Q: What does PBEsol on HSE06 geometries give for the point defect V_{O} in theta-alumina (charge -1, spin 1/2, on the O site with 3 Al at a mean 1.79 Å, about Cs symmetry, nucleus: Al with 5 O at 1.89 to 2.07 Å, with the most spin)?
A: The quadrupole coupling eQVzz/h of ²⁷Al is -2.76 MHz and the net spin on the atom (in its Voronoi cell) is 0.201 electrons.

Q: What does r²SCAN on HSE06 geometries give for the point defect C_{i} in w-aluminum nitride (charge +1, spin 1/2, about Cs symmetry, nucleus: Al with 4 N at 1.84 to 1.91 Å, 1.91 Å from the atom with the most spin)?
A: The quadrupole coupling eQVzz/h of ²⁷Al is 14.8 MHz and the net spin on the atom (in its Voronoi cell) is 0.000 electrons.